formula, space group, system, experiment, functional, result
MgAl2CSi, P3m1, at 3 GPa, -, r²SCAN, unit-cell parameter a 3.693 Å; unit-cell parameter c 6.195 Å; density 2.687 g/cm3; average nearest-neighbor distance 2.254 Å
ordered Sc0.5In0.5N, "Cm, no. 8", -2.25% uniaxial strain along [010], -, PBE, unit-cell parameter a 16.89 Å; cell parameter along the b axis 3.204 Å; unit-cell parameter c 5.700 Å; density 6.418 g/cm3; average nearest-neighbor distance 2.262 Å; minimum first-shell distance around In 2.305 Å
HfMoNb2Si4, "Pmmm, no. 47", at 10 GPa, -, PBEsol, unit-cell parameter a 3.492 Å; cell parameter along the b axis 4.512 Å; unit-cell parameter c 7.448 Å; density 8.101 g/cm3; average nearest-neighbor distance 2.536 Å; mean bond length between the Mo site and its 12 nearest neighbours 2.756 Å
hcp Y, P63/mmc, +1.2% biaxial strain in the (0001) plane, "unstrained Y (hcp, P63/mmc): a = 3.67 Å (298 K); unstrained Y (α, P63/mmc): density = 4.5 g/cm³ (300 K)", PBEsol, unit-cell parameter a 3.636 Å; unit-cell parameter c 5.554 Å; density 4.643 g/cm3; average nearest-neighbor distance 3.481 Å; minimum first-shell distance around Y 3.481 Å; longest Y bond length in the first coordination shell 3.636 Å